First-principles data

ordered Hf₀.₂₅Ti₀.₇₅O₂ (I-42m, tetragonal)
functional: GGA-PBEsol
volume: 10.1 Å³ per atom

Ta₂ZrC₃ (P-3m1, trigonal), neutral tantalum on the zirconium site (Ta(Zr)), 24-atom supercell, referenced to the pure elements
functional: GGA-PBE
formation energy: 0.78 eV

Ti3Ta3Al2C4 (P3m1), Hf substituting for Ti (site 3 of 3), 1 in 12
functional: r2SCAN meta-GGA
density of states within about 0.4 eV of the Fermi level: 0.326 states/eV per atom

Ga₄In₂P₃As₃ (Cm, monoclinic)
functional: GGA-PBE
energy of mixing from In2PAs and Ga2PAs in the Cm structure: 16.95 meV/atom